When a neutral In-on-Al antisite in In5Al2As7 (space group I-4m2) (28-atom cell) is calculated with LC-ωPBE, the calculated largest spacing between adjacent energy levels near the Fermi level is 5.164 eV and the calculated HOMO-LUMO energy gap ΔE_HL is 5.164 eV.
When As substituting for Se in Ag2HgSiS2Se2 (space group C2) (1 in 8) is calculated with hybrid DFT (HSE06), the calculated largest spacing between adjacent energy levels near the Fermi level is 0.712 eV and the calculated HOMO-LUMO energy gap ΔE_HL is 0.000 eV.
We ran DFT (r2SCAN) on ordered In0.125Ga0.875Sb (space group Pmm2) and found that its calculated largest spacing between adjacent energy levels near the Fermi level is 0.217 eV and its calculated HOMO-LUMO energy gap ΔE_HL is 0.217 eV.
We ran HLE17 on O_{S} (site 1 of 3) in ordered SiS1.5Se0.5 (space group Cm) (O doping level: 16.7%) and found that its calculated largest spacing between adjacent energy levels near the Fermi level is 3.458 eV and its calculated HOMO-LUMO energy gap ΔE_HL is 3.458 eV.